{"compound": "GaN", "system": "substitutional Li on the Ga site complexed with substitutional Fe on the Ga site (LiGa–FeGa), charge +1, spin 3, about Cs symmetry, nucleus: Ga with 4 N at 1.93 to 1.96 Å, 3.2 Å from the atom with the most spin, mean of 2 alike, the higher in isotropic coupling's size of 2 such", "method": "r²SCAN on HSE06 geometries", "remark": "may be spin-contaminated; the isotropic part lacks core polarization; in a test radical the isotropic part was over 25% off the all-electron value", "A_iso(⁶⁹Ga) [MHz]": 13.4, "anisotropic part (A∥ − a_iso)/2 of the ⁶⁹Ga hyperfine interaction [MHz]": 1.70}